Q: What does r2SCAN-D4/SMD//B3LYP-D4 give for the breaking of the Ge-Si bond in a cluster model of SiGe, GeH(GeH3)(SiH3)-SiH3, on reaction with F⁻ in the aqueous phase (with 3 extra water molecules treated explicitly, 1 mol L⁻¹ etchant, direct pathway involving no adduct) (remark: this method missed its lab check; the change with temperature is unreliable; ωB97M-V's barriers for Ge and SiGe are far above those from measured etch rates)?
A: The log₁₀(k_TST/s⁻¹) per bond (80 °C, [etchant] = 1 M) is -15.4.

Q: What does DFT (r2SCAN) give for an In atom (neighbours O at 2.15, 2.21, 2.24, 2.34, 2.35 and 2.57 Å; H at 1.81 Å; nearest metal In at 2.89 Å; 1.81 Å from the defect) at interstitial H (charge -1; as H on metal; nearest metals In at 1.8 Å, In at 2.2 Å, In at 2.5 Å, In at 3.0 Å and In at 3.2 Å) in non-crystalline In-Ga oxide of metal composition In:Ga = 2:1 (remark: such values missed their lab check, which had only other elements; a learned potential made the glass; usually not the lowest form at this charge; includes a lasting rearrangement of the glass)?
A: The ¹¹⁵In quadrupole coupling C_Q (eQV_zz/h) is -254 MHz and the EFG tensor asymmetry is 0.75.

Q: What does scalar-relativistic CCSD(T) give for a pair of neutral O and Nb atoms in vacuum (lowest-energy state found, with respect to the isolated atoms) (remark: not checked against measurements)?
A: The pair potential V(r) at r = 0.7 Å is 216.2 eV, the pair potential V(r) at r = 0.8 Å is 119.1 eV, the pair potential V(r) at r = 0.9 Å is 64.83 eV, the pair potential V(r) at r = 1 Å is 34.29 eV, the pair potential V(r) at r = 1.1 Å is 16.58 eV and the pair potential V(r) at r = 1.2 Å is 5.954 eV.

Q: What does HSE06 on r2SCAN geometries give for an H atom (neighbours Zn at 1.77 Å (which has 4 O), In at 1.84 Å (4 O); nearest O at 2.38 and 2.39 Å) at an O vacancy holding one H (charge 0; as H on metal; the missing O was bonded to 2 In and 2 Zn; nearest metals In at 2.0 Å, Zn at 2.1 Å, In at 2.2 Å, Zn at 2.3 Å and Zn at 3.0 Å) in non-crystalline In-Zn oxide of metal composition In:Zn = 1:1 (remark: a learned potential made the glass; it may ionize in a larger cell; this form is never the stable one in HSE06)?
A: The s-projected atomic spin population (PAW sphere) is 0.004 electrons.

Task: estimate the r2SCAN on r2SCAN+rVV10 geometries result for a surface O atom (bonded to 2 Ti, and to Si of the adsorbate; 0.2 Å above the adsorbate-free surface's top heavy atom) beside the adsorbed product of the step SiMe3(NMe2) → SiMe3* + NMe2* on pristine anatase TiO2(101) (coverage 0.86 × 10¹⁴ cm⁻²) (remark: the product may have lower forms).
Answer: net Bader charge of the oxygen atom in the ground state -1.44 e and Bader charge of O with the core hole (hole charge included) -0.88 e

Task: estimate the r2SCAN+rVV10 result for HNMe2 adsorbed on W(110), with half a layer of O in threefold hollows (2×1) (undissociated, 0.88 molecules/nm²).
Answer: d_min(N_ads-W_surf) 2.36 angstrom and largest C-N bond length change upon adsorption 0.029 angstrom

Task: estimate the transition-state theory on PBE0-D3(BJ) result for the gas-phase reaction AlH2(OH) → AlH + H2O (remark: not checked against measurements).
Answer: log10 k_uni (s⁻¹) in the high-pressure limit at 200 °C -18.8, log10 k_uni (s⁻¹) in the high-pressure limit at 300 °C -13.1 and log10 k_uni (s⁻¹) in the high-pressure limit at 400 °C -9.1

Task: estimate the DFT (r2SCAN) result for a Ga atom (bonded to 4 O; 2.89 Å from the defect) at an O vacancy holding one H (charge +1; as H on metal; the missing O was bonded to 2 In and 1 Ga; nearest metals In at 2.0 Å, In at 2.2 Å, Ga at 2.9 Å, Ga at 3.1 Å and Zn at 3.2 Å) in low-density amorphous InGaZnO4 (5.53 g/cm³) (remark: such values missed their lab check; a learned potential made the glass).
Answer: ⁷¹Ga quadrupole coupling constant (C_Q) 14.6 MHz and EFG tensor asymmetry 0.62

Task: estimate the rev-vdW-DF2 result for AlH2(hfac) adsorbed on Ru(0001) (hfac: hexafluoroacetylacetonate) (remark: this method missed its lab check on binding energies; some starts fell apart, so it may be short-lived).
Answer: G_ads (harmonic), 10 Pa, 200 °C -2.32 eV, G_ads (harmonic), 10 Pa, 300 °C -2.01 eV and G_ads (harmonic), 10 Pa, 400 °C -1.70 eV

Task: estimate the r2SCAN+rVV10 result for an isolated slab with 6 metal-atom layers built from bulk ferroelectric Pca21 ZrO2 in the (001) orientation (polar axis along c, under +3% biaxial strain, 1 OH⁻ adsorbed on the positive surface and 1 H⁺ on the negative surface per 28 Å² cell) (remark: not checked against measurements; sensitive to the arrangement of H).
Answer: E_vac(P+ face) − E_vac(P− face) 0.49 eV

Task: estimate the ωB97X-D3(BJ) result for the post-reaction complex for the gas-phase silyl transfer HfF4 + SiH2Cl2 → Hf(SiHCl2)F3 + HF (singlet spin state).
Answer: r_Hf–F (bond cleaved in the reaction) 2.31 angstrom, Mayer bond order of the Hf–F bond broken in the reaction 0.28, r_H–Si (bond cleaved in the reaction) 2.70 angstrom, Mayer bond order of the H–Si bond broken in the reaction 0.00, Hf–Si distance (bond formed in the reaction) 2.76 angstrom and MBO(Hf–Si) for the bond formed during the reaction 0.78

Q: What does ωB97X-D3(BJ) give for InCl3 + AlI3 → InCl2I + AlClI2 (gas-phase ligand exchange)?
A: The ΔS_rxn at 298 K and 1 bar is 18.5 J/(mol K) and the ΔZPVE from reactants to products is 0.3 kJ mol⁻¹.

Task: estimate the DD-PBE0 on HSE06 geometries result for a defect pair of a Ga vacancy and Mg substituting for Ga in gallium(III) nitride (charge -1, spin 3/2, about C1 symmetry, nucleus: Mg with 4 N at 2.01 to 2.06 Å, part of the defect, 2.01 Å from the atom with the most spin).
Answer: ²⁵Mg quadrupolar coupling constant C_Q 4.63 MHz and N↑ − N↓ in the atom's Voronoi cell 0.003 electrons

Q: What does B2GP-PLYP-D3(BJ)//ωB97X-D3(BJ) give for the gas-phase dissociative ionization e⁻ + Si(OMe)3(OiPr) → Si(OMe)2(OiPr)⁺ + OCH3 + 2 e⁻ (remark: not checked against measurements)?
A: The 0 K thermochemical threshold energy is 11.13 eV.

Task: estimate the r2SCAN+rVV10 result for wurtzite AlN alloyed with Ca and Ta at 4.17% and 2.08% of the cation sites, respectively (zero stress, one Al45Ca2TaN48 SQS supercell, coherent switching path through the planar layered-hexagonal structure).
Answer: volume per cation at the transition state 20.22 Å^3, c/a ratio in the transition-state geometry 1.296 and calculated E_gap (at the transition state) 2.46 eV

Task: estimate the PBE0-D3(BJ)/SMD//B3LYP-D4 result for the aqueous cleavage of the Si-O bond of SiF2-O in the ring SiF2O(SiH2O)4 (a cluster model of SiO2) by HF with H3O⁺ (3 more waters included explicitly, 1 mol dm⁻³ etchant with its components already associated, proceeds associatively) (remark: this method missed its lab check).
Answer: ΔG of the reactant complex vs. separated reactants (25 °C) 33.6 kJ mol⁻¹, first transition-state free energy with respect to infinitely separated reactants (silicon–fluorine bond formation and hydrogen transfer, 25 °C) 55.4 kJ mol⁻¹, G_rel of the 1st intermediate (adduct, T = 25 °C, referenced to separated reactants) 41.6 kJ mol⁻¹, ΔG of the second intermediate vs. separated reactants (adduct, 25 °C) 50.6 kJ mol⁻¹ and ΔG(separated reactants → product complex) at 25 °C 34.6 kJ mol⁻¹

Task: estimate the DD-r2SCAN result for Ni at a substitutional site in cubic carbon in Fd-3m, cubic (net spin moment: 3 μB for charge -1, 2 μB for charge -2) (remark: the carrier changes its orbital on the way; from an extrapolated curve; such barriers missed their lab check, and real ones can be far lower).
Answer: classical barrier for electron capture at charge state -1 (configuration-coordinate diagram) 0.37 eV

Task: estimate the r2SCAN + T-matrix and Boltzmann transport result for As substituting for Mg in magnesia (defects of charge +3 at 1×10²⁰ cm⁻³, 300 K, single-mode relaxation time approximation, no scattering by free electrons or holes) (remark: this method missed its lab check on dopants that give free carriers; the defect's scattering is probably a little low).
Answer: frequency below which phonons carry 50% of the heat 5.6 THz and mean free path below which phonons carry 50% of the heat 31 nm

Q: What does DFT (r2SCAN) give for diffusion of interstitial Ar in monoclinic gallium(III) oxide (path: the lowest for long-range travel along one line, charge 0) (remark: not checked against measurements)?
A: The lowest principal value of the elastic dipole difference, saddle point minus orientation-averaged ground state (positive = expansive) is -5.3 eV, the middle principal value of the elastic dipole difference between the transition state and the orientational average of the ground state, positive for expansion is 0.4 eV and the largest principal value of the saddle-point elastic dipole tensor relative to the orientationally averaged ground-state dipole tensor (positive for lattice expansion) is 6.3 eV.

Task: estimate the LC-ωPBE-D3(BJ)/SMD//B3LYP-D4 result for neutral hydrolysis of the Hf–N bond of Hf(OH)3-NH2 (a model cluster for the oxidized hafnium nitride surface) in water (neat H₂O, hydrolytic route, 3 added explicit H₂O) (remark: this method missed its lab check; includes the metal's uptake of water; the metal may hold too few waters).
Answer: ΔG of the reactant complex vs. separated reactants (25 °C) -130.6 kJ mol⁻¹, relative Gibbs free energy of the Hf–N cleavage TS at 25 °C (separated reactants = 0) -72.9 kJ mol⁻¹ and ΔG(separated reactants → product complex) at 25 °C -116.0 kJ mol⁻¹

Q: What does DFT (r2SCAN) give for interstitial As at the Σ5 (001) twist grain boundary in diamond-cubic Si (most stable site, charge 0, one solute atom per 1.48 nm²)?
A: The shortest As–Si interatomic distance involving the solute is 2.27 angstrom, the on-site moment of the As solute by Hirshfeld population analysis is 0.44 μB and the As solute Voronoi volume is 21.2 Å^3.

Q: What does transition-state theory on ωB97M-V//r2SCAN+rVV10 give for the reaction NH2* + HCOOH → O2CH* + NH3 (surface group's replacement) on β-Si3N4(10-10) with 4.5 NH2 and 4.5 NH per nm² (1.32 nm² cell) (remark: not checked against measurements; a barrierless path may exist)?
A: The log10 k_ads→TS (k in s⁻¹) at 300 °C is 3.3 and the log10 k_ads→TS (k in s⁻¹) at 400 °C is 4.7.

Task: estimate the transition-state theory on rev-vdW-DF2//r2SCAN+rVV10 result for HfCl4 adsorbed on a full inhibitor layer of pyrrole (bound by pyrrole → C4H4N* + ½ H2; 4.0 per nm²) on pristine Cu(111) (surface cell area 1.48 nm², p = 10 Pa) (remark: not checked against measurements; the inhibitors move aside, over an unknown barrier; with estimated vibrations).
Answer: lg θ_eq for molecular adsorption at 250 °C, with no reactions considered -4.6

Q: What does r2SCAN+rVV10 give for a wurtzite GaN(0001) capacitor with short-circuited Pd(111) electrodes (ferroelectric: 8 cation layers, single domain, electrodes: FCC Pd strained to the ferroelectric, interfaces: abrupt) (remark: this method missed its lab check; includes any change in the interface's bonding)?
A: The electron barrier with polarization pointing away from the electrode minus that with it pointing toward the electrode is 0.22 eV, the Δφ_Bn on switching P from pointing toward the electrode to pointing away from it, scaled to the thick-film limit is 0.22 eV and the effective electrode screening length (λ_eff) is 0.007 angstrom.

Task: estimate the DFT-LDA result for a rock-salt MgO supercell with 1 of its 16 Mg atoms replaced by Be (pseudomorphic (111) layer, equibiaxial strain 0%, crystal symmetry R3m, pseudocubic axis convention a ≤ b ≤ c) (remark: the same calculation in PBEsol on the r2SCAN+rVV10 structure missed its lab check).
Answer: high-frequency dielectric constant along a 3.13, ε^∞_bb 3.13 and ε^∞_cc 3.13

Task: estimate the ωB97M-V/SMD//B3LYP-D4 with 12 explicit outer waters result for the [In(C2H7NO)2(H2O)2]³⁺ complex in water (octahedral, singlet, ligand bound by 2 alcohol OH and 2 amine N, protonated at coordinated alcohol O ×2; ligand, in any protonation state: ethanolamine).
Answer: net intrinsic atomic orbital charge of the outer-sphere water molecules 0.55 e

Task: estimate the r2SCAN+rVV10 result for anatase TiO2 with 2 Zn for Ti and 2 O vacancies in 8 formula units (lowest arrangement found, stress-free, space group P21) (remark: not checked against measurements; the anatase cell is probably only metastable; the anatase cell is partly reconstructed).
Answer: average length of the bonds to titanium 1.877 angstrom, ECoN(Ti) 4.6, average length of the bonds to zinc 2.005 angstrom and ECoN(Zn) 4.5

Task: estimate the r2SCAN-D4/SMD//B3LYP-D4 with no outer waters result for the formation of trigonal-bipyramidal [ZnI(H2O)4]⁺(aq) from octahedral [ZnI(H2O)5]⁺(aq) (both singlets) (water gained or lost referenced to the liquid) (remark: not checked against measurements).
Answer: standard ΔG at 25 °C -0.2 kJ mol⁻¹

Task: estimate the DFT (r2SCAN) result for an O atom (bonded to 1 In, 2 Ga and 1 Zn; 3.49 Å from the defect) at interstitial H (charge -1; as a hydroxyl; nearest metals In at 2.5 Å, In at 2.7 Å, Ga at 2.8 Å, In at 2.8 Å and In at 2.9 Å) in amorphous indium gallium zinc oxide with an atomic ratio of In:Ga:Zn = 2:2:1 (remark: not checked against measurements; a learned potential made the glass; metals trap two of the electrons, and in HSE06 such forms are almost never as stable as charge +1; without the cell's charged background, about 0.2 eV higher per unit of positive charge; with the core hole its sign may differ).
Answer: initial-state O 1s core-level binding energy shift relative to the O average in the defect-free film -0.26 eV and O 1s binding energy shift in the initial-state approximation, relative to the same atom without the defect -0.18 eV

Task: estimate the HSE06-D3(BJ)//r2SCAN+rVV10 result for the reaction HfI* + F* + SiI4(g) → HfI2* + SiFI3(g) at a top Hf atom (originally bonded to 6 F) on HfF4(100) (1.52 nm² cell) (remark: not checked against measurements; a state may be metastable).
Answer: energy change on ligand uptake -0.08 eV

Task: estimate the RPBE//rev-vdW-DF2 result for the reaction Mo(N(CH3)2)2(NH2)* → Mo(N(CH3)2)(NH2)* + N(CH3)2* on Mo/N-terminated β-Mo2N(001).
Answer: activation energy from the adsorbed reactant 1.22 eV

Task: estimate the HISS result for Ga-site Al with added H close to the a-HfO2/a-InGaZnO4 interface (in the amorphous InGaZnO4, 6.4 Å away from interface 1) (remark: one site in one model; not checked against measurements).
Answer: E_bind of H (isolated-atom reference, positive = stable against loss of the atom), E_F at the amorphous InGaZnO4 VBM 6.06 eV, binding energy E_b referenced to an isolated H atom, positive for a bound state, for the Fermi level at the middle of the amorphous InGaZnO4 band gap 4.28 eV and hydrogen binding energy (positive when bound, relative to the free atom) for E_F at the bottom of the conduction band of amorphous InGaZnO4 2.51 eV